Compound, Space group, Case, Theory, Remark, Result
Bi_6 on hydroxylated m-HfO2(-111) (2.3 terminal and 2.3 bridging OH groups per nm²), -, lowest heaped or upright form, r²SCAN+rVV10, -, smallest Bi-Bi separation within the cluster 3.00 angstrom; nearest-neighbor distance to a surface O atom 2.97 angstrom; net Bader charge of the cluster 0.18 e; total Hirshfeld spin moment of the cluster 0.0 μB; cluster–substrate binding energy excluding the relaxation of the detached cluster (positive = bound) 1.32 eV
amorphous In-Ga-Zn-O (In:Ga:Zn = 5:1:6), -, "In atom (neighbours O at 1.99, 2.03, 2.07 and 2.16 Å; nearest metal Zn at 3.16 Å; 2.38 Å from the defect) at an O vacancy (charge +2; the missing O was bonded to 3 In and 1 Ga; nearest metals In at 2.4 Å, In at 2.5 Å, Ga at 2.6 Å, In at 2.8 Å and Zn at 3.4 Å)", r²SCAN, "such values missed their lab check, which had only other elements; a learned potential made the glass", nuclear quadrupole interaction constant C_Q(¹¹⁵In) 286 MHz; EFG asymmetry parameter η 0.89
gaseous Rh(OMe), -, name: methoxorhodium, binary-encounter-Bethe (BEB) theory on G0W0 levels//ωB97X-D3(BJ), not checked against measurements, total ionisation cross section σ_ion for 50 eV electrons 12.5 Å²; total ionisation cross section σ_ion for 70 eV electrons 13.1 Å²; total ionisation cross section σ_ion for 100 eV electrons 12.8 Å²; total ionisation cross section σ_ion for 200 eV electrons 10.5 Å²; total ionisation cross section σ_ion for 500 eV electrons 6.30 Å²; total ionisation cross section σ_ion for 1000 eV electrons 3.86 Å²
GaN (gallium nitride), -, "(B_{Ga}–Fe_{Ga}) defect complex, net spin 5 μB at charge 0 and 4 μB at charge -1", r²SCAN, such values missed their lab check, FWHM at 0 K of the luminescence from hole capture by a centre of charge -1 0.42 eV
gas-phase reaction of CuI with CH3CH2I giving the oxidative-addition product Cu(C2H5)I2, -, -, ωB97M-V on a saddle from the learned potential OrbMol-v2, not checked against measurements; DFT didn't confirm this saddle; backside and radical paths weren't searched, singlet TS electronic energy with respect to the isolated reactants -24.1 kJ mol⁻¹
adsorbate-free InP(110), -, "etch step *PH + HBr(g) → Br (on 1 In) + *PH-H (HBr splitting its H-Br bond; once the site has reacted with 1 HBr), 1.47 nm² cell", r²SCAN+rVV10, -, new phosphorus–hydrogen bond length in the product 1.42 angstrom
interstitial O defect in the near-interface region of an amorphous HfO2/monolayer MoS2 stack, -, "3.7 Å into the amorphous HfO2 from interface 2, bonded to 1 Hf + 1 O at charge +1, bonded to 3 Hf at charge -2", HSE06+D3(BJ), one site in one model; its depth differs with its charge, "spin-only total magnetic moment of the supercell, charge state +1 1 μB; shortest bond distance from the O atom, to a neighboring O, charge state +1 1.342 angstrom; q_IAO(O), charge state +1 -0.06 e; Hirshfeld spin population of the most spin-polarized atom, O, charge state +1 0.67 μB"
monoclinic ZrO2, P21/c, "interstitial Zr, net spin 0 μB at charge +2 and 1 μB at charge +1", r²SCAN, "a lower electronic state was found; the host also self-traps holes; such barriers missed their lab check, and real ones can be far lower", "E_b (Marcus), hole capture, q = +1 2.32 eV"
amorphous AlOF, -, "ligand transfer F* + Si(CH3)3(NMe2) → NMe2* + SiF(CH3)3, which hands NMe2 to a top Al atom (originally bonded to 4 F and 2 O), 1.39 nm² cell", HSE06-D3(BJ)//r²SCAN+rVV10, not checked against measurements; one site of one small amorphous model; the starting site has a lower form, "adsorption energy of the reactant in the initial state, negative when bound -0.82 eV; overall reaction energy, separated reactants to separated products -0.39 eV; reaction energy with products still adsorbed, relative to the separated reactants -1.59 eV; energy of the desorbed gaseous product relative to its adsorbed state 1.20 eV"
amorphous ternary oxide containing indium and zinc in a mole ratio of 1 to 1, -, "In atom (bonded to 4 O; to 5 O without the defect; 2.71 Å from the defect) at an O vacancy (charge +2; the missing O was bonded to 4 In; nearest metals In at 2.6 Å, In at 2.7 Å, In at 2.7 Å, In at 2.8 Å and Zn at 3.4 Å)", r²SCAN, "not checked against measurements; a learned potential made the glass; includes a lasting rearrangement of the glass; without the cell's charged background, about 0.2 eV higher per unit of positive charge; with the core hole its sign may differ", In 1s XPS binding energy shift (initial-state approximation) referenced to the mean of all In sites in the defect-free film 0.54 eV; defect-induced initial-state shift in the In 1s binding energy of the same atom 0.06 eV
gas-phase oxidative addition Mo(EtCp)2 + Si2H6 → Mo(EtCp)2(SiH3)2, -, -, transition-state theory with Eckart tunneling on PW6B95-D3(BJ)//ωB97X-D3(BJ), "the same calculation in ωB97M-V missed its lab check on rates; needs a change of spin, so may be far slower; may be far slower at low pressure; a path in another spin may be far faster", common logarithm of the limiting high-pressure second-order rate constant in cm³/(molecule·s) at 100 °C via the triplet pathway -18.8; common logarithm of the limiting high-pressure second-order rate constant in cm³/(molecule·s) at 200 °C via the triplet pathway -18.1; common logarithm of the limiting high-pressure second-order rate constant in cm³/(molecule·s) at 300 °C via the triplet pathway -17.5; common logarithm of the limiting high-pressure second-order rate constant in cm³/(molecule·s) at 400 °C via the triplet pathway -17.1
single interstitial Mo atom in a-Al3O3N, -, "charge +3, mean over cells' lowest sites", r²SCAN, this method missed its lab check; a learned potential made the glass, nearest-neighbor distance of Mo 2.03 angstrom